Simulation summary

[r²SCAN] Ca2Ag7AuP4 [Pm, no. 6]: density of states within about 0.4 eV of the Fermi level = 0.146 states/eV per atom
[GGA-PBEsol] CsLiCu2Br4 [I222, no. 23]: formation energy = -1.06 eV/atom
[GGA-PBEsol] CaPd2Sn [P6_3/mmc, no. 194]: volume = 20.1 Å³/atom
[r²SCAN] Ba5Sn2Bi [I4/mcm, no. 140], neutral bismuth vacancy, calculated in a cell of 32 atoms: density of states within about 0.4 eV of the Fermi level = 0.553 states/eV per atom
[GGA-PBEsol] IrSi [P2_1/c, no. 14]: calculated band gap = 0.00 eV
[HSE] MgCd2Hg4Te7 [P1, no. 1], indium-for-cadmium substitution (site 2 of 2), 1 in every 4 substituted: calculated widest gap near the Fermi level = 0.540 eV, calculated gap between filled and empty levels = 0.000 eV
[vdW-DF-cx] W8Cr [I4/mmm, no. 139], (110)-oriented surface, 13.2 Å slab: calculated band gap = 0.00 eV
[r²SCAN] LaRuFeP2 [I-4m2, no. 119], (100)-oriented surface, 5.9 Å slab: work function = 4.15 eV
[WC] AuCoS2 [R-3m, no. 166], (11-20)-oriented surface, 10.0 Å slab (remark: doubtful: it includes the strain energy of another functional's geometry): surface energy = 1.09 J/m2
[MS-B86bl] Sb2STe2 [Pm], sheet, 1 layer (remark: doubtful): ionization energy = 5.23 eV
[HSE] VNiGa [I4mm, no. 107] (remark: doubtful: it includes the strain energy of another functional's geometry): formation energy = -0.28 eV/atom
[r²SCAN-L] TaPd2 [Immm, no. 71], gallium-for-palladium substitution, 1 in every 18 substituted: density of states within about 0.4 eV of the Fermi level = 0.555 states/eV per atom